Simulation summary

formula & system & functional & remark & initial-state coadsorption energy E_coads for both molecules (negative values indicate binding) [eV] & overall reaction energy, separated reactants to separated products [eV] & energy of the adsorbed products relative to the separated reactants, before desorption [eV] & ΔE_des of the gaseous product [eV] \\
\hline
amorphous SiO2 with a surface OH concentration of 4.1 × 10¹⁴ cm⁻² & etch step (*O)3SiF + HF(g) + H2O(g) → (*O)2SiF2 + *OH + H2O(g) (HF breaking the Si-O back bond, with H2O as the proton's relay), at a site where one Si atom starts bonded to F at 1.58, O at 1.60, O at 1.61, O at 1.63 Å, 1.45 nm² cell & rev-vdW-DF2//r2SCAN+rVV10 & not checked against measurements; one patch of a glass that a learned potential made; one site of one small amorphous model; the reference surface relaxed to a lower form; the surface is metastable, as it has a lower form & -1.13 & -1.30 & -1.96 & 0.66 \\